First-principles data

Task: estimate the PBE result for Si substituting for Ga (next to 1 N) in Ga2NP [P3m1] (5.56% Si).
Answer: density of states within about 0.4 eV of the Fermi level 0.057 states/eV per atom

In experiments on GeO2 (P3221), the band gap is 6.6 eV (hexagonal, quartz type).
Task: estimate the PBEsol result for alpha-quartz GeO2 [P3221].
Answer: theoretical widest gap near the Fermi level 3.367 eV and theoretical gap between filled and empty levels 3.367 eV

Q: What does PBE give for trigonal TiCr₂Mo₃N₆ [P3̄1m]?
A: The magnetic moment is 0.18 μB/atom.

Task: estimate the r²SCAN result for the neutral Nb vacancy (VNb) in orthorhombic Ba₂CaPbNb₄O₁₂ [Fmmm] (40-atom cell, chemical potentials of the pure elements).
Answer: formation energy 0.93 eV

Task: estimate the HSE06 result for trigonal ScAl₃N₄ [P3m1].
Answer: theoretical band gap 4.27 eV

Task: estimate the PBE result for PdAu [R-3m].
Answer: formation energy -0.06 eV/atom

Task: estimate the PBEsol result for the neutral Al vacancy (VAl) (site 2 of 5) in monoclinic GaAl₅P₆ [Cm] (36-atom cell, chemical potentials of the pure elements) (remark: doubtful).
Answer: formation energy 5.13 eV

Task: estimate the PBE result for a neutral H interstitial (Hᵢ) in trigonal In₃AsSb₂ [P3̄m1] (24-atom cell, chemical potentials of the pure elements) (remark: doubtful: it includes the strain energy of another functional's geometry).
Answer: formation energy 0.69 eV

Q: What does PBE+D3(BJ) give for a neutral Mo vacancy (site 1 of 2) in WMo2VS8 [Cm] (24-atom cell)?
A: The density of states within about 0.4 eV of the Fermi level is 0.302 states/eV per atom.

Task: estimate the PET-OMAD-S (machine-learned potential) result for monoclinic KNa₃Ag₈S₆ [Cm].
Answer: formation energy -0.44 eV/atom

As measured, SiO2 (quartz, P3121) has a band gap of 9.0 eV (approximate).
Task: estimate the PBE0@PBE result for monoclinic SiO₂ [Cc].
Answer: theoretical band gap 8.15 eV

Q: What does PBEsol give for orthorhombic Fe₃Ni [Cmmm] (remark: doubtful)?
A: The lattice constant a is 2.883 Å.